| Crystal | Space group | Case | Method | Remark | Highest optical phonon frequency at Γ [1/cm] |
|---|---|---|---|---|---|
| InAl2P2Bi | Cm | - | LDA | without LO-TO splitting | 438 |
| ZrCo2P2 | P-3m1 | at a pressure of 3 GPa | r²SCAN | without LO-TO splitting | 417 |
| NbW3Al4 | Pm | lattice fixed to that of Ti3NbAl4 | PBEsol | without LO-TO splitting | 375 |
| Ti2Mg | I4/mmm | - | r²SCAN | without LO-TO splitting | 289 |
| Ta2Au2In | I4/mmm | - | PET-OMAD-S (machine-learned potential) | without LO-TO splitting | 149 |
| Mo4ZnC2P | P-6m2 | - | MACE-MPA-0 (machine-learned potential) | without LO-TO splitting | 402 |
| Sn3Pb2Si3 | P3m1 | +0.5% (10-10) biaxial strain | PBEsol | without LO-TO splitting | 312 |
| Cs3TaSe2Po2 | Fmm2 | - | r²SCAN | without LO-TO splitting | 283 |
| GaSeI | P21/m | - | LDA | without LO-TO splitting | 288 |
| Li2MgZnAs2 | P-4m2 | - | BEEF-vdW | without LO-TO splitting | 444 |
| CaAl2S4 | P-42m | - | r²SCAN | without LO-TO splitting | 496 |
| Ba3La | Cmmm | - | HSE06 | without LO-TO splitting | 75 |
| AcAgOSe | P4/nmm | - | r²SCAN+D3(BJ) | without LO-TO splitting | 430 |
| MnGeN2 | P63/mmc | lattice fixed to that of CoGeN2 | HSE06 | doubtful; without LO-TO splitting | 908 |
| In5As4Sb | R3m | at a pressure of 2 GPa | GAM | without LO-TO splitting | 209 |
| RbTcF6 | Fm-3m | - | WC | without LO-TO splitting | 661 |